Simulation summary

the H abstraction step Mo((CH<sub>3</sub>)<sub>3</sub>CN)2Cl<sub>2</sub>* → Mo(CH<sub>3</sub>C(CH<sub>2</sub>)(CH<sub>3</sub>)N)((CH<sub>3</sub>)<sub>3</sub>CN)Cl<sub>2</sub>* + H* on molybdenum(110) at an Si precoverage of 11.4 nm⁻² (1.75 nm² cell) was studied in harmonic transition-state theory on optB88-vdW//rev-vdW-DF2 (remark: the same calculation in rev-vdW-DF2 missed its lab check on clean surfaces' barriers; the surface itself rearranges; an adsorbed state may be short-lived; may be too fast, as any rise to the separated fragments isn't counted), where its log10 of the forward rate constant in s⁻¹ (200 °C) equals -5.8, its log10 of the forward rate constant in s⁻¹ (300 °C) equals -2.6 and its log10 of the forward rate constant in s⁻¹ (400 °C) equals -0.4. the reaction RuCp2* → Ru(Cp)* + (Cp)* on Ru(0001) precovered with 7.5 CO per nm² (1.59 nm² cell) was studied in harmonic transition-state theory on RPBE//rev-vdW-DF2 (remark: DFT didn't follow the whole path; may be too fast, as any rise to the separated fragments isn't counted; the reactant is unbound in this method, so this means little), where its log10 of the forward rate constant in s⁻¹ (200 °C) equals 0.0, its log10 of the forward rate constant in s⁻¹ (300 °C) equals 2.2 and its log10 of the forward rate constant in s⁻¹ (400 °C) equals 3.8. the formation of N(CH₃)₂* and NH₂* from (CH₃)₂NNH₂* on rhodium (111) precovered with CH₂CHCH₂ at an areal density of 3.0 × 10¹⁴ cm⁻² (1.01 nm² cell) was studied in harmonic transition-state theory on r2SCAN+rVV10//rev-vdW-DF2 (remark: the same calculation in rev-vdW-DF2 missed its lab check on clean surfaces' barriers; the slab's lower magnetic state isn't used; may be too fast, as any rise to the separated fragments isn't counted), where its log10 of the forward rate constant in s⁻¹ (200 °C) equals 9.1, its log10 of the forward rate constant in s⁻¹ (300 °C) equals 9.9 and its log10 of the forward rate constant in s⁻¹ (400 °C) equals 10.5. dissociation of adsorbed BH<sub>2</sub>OC(CH<sub>3</sub>)(CHC(CH<sub>3</sub>)(O)) into acac* and BH<sub>2</sub>* on Ir(100) (acac: acetylacetonate) was studied in harmonic transition-state theory on RPBE//rev-vdW-DF2 (remark: a bond is so stretched that an adsorbate may be little more than its pieces; a lower, chelated state may have been missed; the barrier may be far too high, as the path may not begin at the reactant's lowest pose; a reactant or product has no intact minimum; further bonds break past the saddle), where its log10 of the forward rate constant in s⁻¹ (200 °C) equals 1.5, its log10 of the forward rate constant in s⁻¹ (300 °C) equals 3.6 and its log10 of the forward rate constant in s⁻¹ (400 °C) equals 5.1. Within harmonic transition-state theory on rev-vdW-DF2, the reaction Al(C2H5)3* → Al(C2H5)2* + C2H5* on Al-terminated RuAl(100) precovered with 2.5 Me-amd per nm² (1.61 nm² cell, Me-amd: N,N'-dimethylacetamidinate) (remark: this method missed its lab check on clean surfaces' barriers; the layer rearranges into a higher form than its reference, and a lower one may exist; may be too fast, as any rise to the separated fragments isn't counted) is found to have a log10 of the forward rate constant in s⁻¹ (200 °C) of 3.9, a log10 of the forward rate constant in s⁻¹ (300 °C) of 5.5, a log10 of the forward rate constant in s⁻¹ (400 °C) of 6.6 and a log10 of the reaction probability per collision from the gas (300 °C, if the layer doesn't block it) of -7.5.